Calculated properties

HISS predicts that the (10-10) Al3 Sc2 Zn1 surface (P6_3/mmc, #194) (t_film = 13.8 Å) (remark: doubtful: it includes the strain energy of another functional's geometry) has a surface energy of 1.42 J/m2.

LDA predicts that Ga substituting for Zn in CsRb3Zn2Sn2 (Pm) (1 in 8) (remark: doubtful: it includes the strain energy of another functional's geometry) has a substitution energy of -0.28 eV.

MS2 gives Bi1 Cu1 Zn1 (F-43m, #216) an energy of formation of 0.10 eV/atom.

r²SCAN gives Fe1 Ir2 Ti3 (P4/mmm, #123) a lattice constant a of 2.938 Å, a lattice constant c of 9.851 Å, a density of 11.40 g/cm³, a mean distance to the nearest neighbour of 2.618 Å and a shortest distance between two atoms of 2.555 Å.

r2SCAN+rVV10 predicts that Bi1 In3 S6 Sb2 (Cm, #8) has a hole mass (harmonic mean over directions) of 0.513 m_e and an energy of mixing from InBiS2 and InSbS2 in the R3m structure of -3.134 meV/atom.

GGA-PBEsol predicts that neutral Se_S (site 2 of 4) in ordered ZnS0.5Se0.5 (Cm, #8) (32-atom supercell, elemental reference states) (remark: doubtful: it relaxed to a cell whose proportions differ from the given one's by over 8%) has a defect formation energy of 0.30 eV.

HSE06 gives Zn_Mn (6-fold site) in Fe1 Mn2 S4 (Cm, #8) (1 out of 8) a density of states within about 0.4 eV of the Fermi level of 0.066 states/eV per atom, a spin polarisation near the Fermi level of 17.46 %, a net spin moment of the cell of 1 μB and a largest spin moment on one atom of 4.434 μB.

r²SCAN predicts that a (110)-oriented film of Co2 Mg1 Nb1 (thickness ≈ 11 Å, Ga substituted for the outermost Mg) (remark: doubtful) has a work function of 4.41 eV.

PET-OMat-S (machine-learned potential) predicts that neutral Ta_Fe (site 3 of 3) in Fe4 Hf1 Ta1 (P-3m1, #164) (36-atom supercell, elemental reference states) has a defect formation energy of 0.84 eV.

r2SCAN+SOC gives the (11-20) Ir1 Rh1 Si2 Zn4 surface (P-6m2, #187) (t_film = 8.1 Å) (remark: doubtful: the cells may differ in a second way, such as a distortion that only some of them made, so their differences needn't come from the stated change) a work function of 4.86 eV.

GGA-PBEsol predicts that a (100)-oriented film of Au8 Pd2 Y1 (thickness: approx. 7 Å, indexing: ordered cell, substitution: Ag for outermost Au) has a calculated band gap of 0.00 eV.

HSE06 gives H1 K1 Pd1 (Cmcm, #63) an energy of formation of -0.36 eV/atom.

HISS gives the (11-20) Co2 Ni1 Pd1 surface (P-6m2, #187) (t_film = 6.4 Å) (remark: doubtful: it includes the strain energy of another functional's geometry) a surface energy of 1.05 J/m2.

r2SCAN+D3(BJ) predicts that neutral Al_Ga (site 2 of 3) in Al2 Ga3 In1 Sb6 (C2, #5) (36-atom supercell, elemental reference states) has a defect formation energy of -0.06 eV.

r2SCAN+D3(BJ)-ATM predicts that neutral V_N in Mg2 N1 Sc6 (Fm-3m, #225) (36-atom supercell, elemental reference states) has a defect formation energy of 5.00 eV.

EAM (force field) gives the (110) Au1 Cu1 Pt4 surface (P4/mmm, #123) (t_film = 7.8 Å) a surface energy of 2.03 J/m2.

GGA-PBEsol gives In_Si in MgSiO3 post-perovskite (Cmcm, #63) (1 out of 12) (remark: doubtful: the moment doesn't fit the electron count, so bands are partly filled on this k-mesh) a net spin moment of the cell of 0.595 μB and a largest spin moment on one atom of 0.034 μB.

r2SCAN+D3(BJ) predicts that the (010) Rh1 Si2 Y2 surface (C2/m, #12) (t_film = 4.2 Å) has a density of states within about 0.2 eV of the Fermi level of 0.741 states/eV per atom.

r²SCAN predicts that the (100) Bi1 O8 V2 Y1 surface (I-4m2, #119) (t_film = 10.8 Å) has an ionization energy of 7.47 eV.

GGA-PBEsol gives Ge1 O8 Si1 Sn1 Zr1 (P1, #1) (remark: doubtful: the cell and its end members may not have kept one structure) an energy of mixing from Sn2GeSiO8 and Zr2GeSiO8 in the C2 structure of 15.51 meV/atom.

r2SCAN+rVV10 predicts that Au2 Co13 Ni12 (Cm, #8) (two solute atoms near each other) has a density of states within about 0.4 eV of the Fermi level of 0.884 states/eV per atom, a spin polarisation near the Fermi level of -69.41 %, a net spin moment of the cell of 32.71 μB and a largest spin moment on one atom of 2.006 μB.

HSE12 predicts that F_O (site 2 of 6) in La3 O12 Sr1 Ti4 (Pmm2, #25) (1 out of 24) (remark: doubtful: the cell isn't fully relaxed) has a density of states within about 0.4 eV of the Fermi level of 0.211 states/eV per atom.

HSE06 gives the (010) Co1 Fe3 Mn1 surface (Cm, #8) (t_film = 3.9 Å) a density of states within about 0.2 eV of the Fermi level of 0.346 states/eV per atom, a spin polarisation near the Fermi level of -40.73 % and a largest spin moment on one atom of 3.918 μB.

EAM (force field) gives Ag4 Mg1 Ni4 (I4/mmm, #139) an elastic constant C44 of 52.99 GPa, a highest zone-centre vibration of the computed cell of 335.6 cm⁻¹, a Poisson's ratio (Hill average) of 0.358, a longitudinal speed of sound in a polycrystal of 4.371 km/s, a transverse speed of sound in a polycrystal of 2.057 km/s and an elastic Debye temperature of 277.2 K.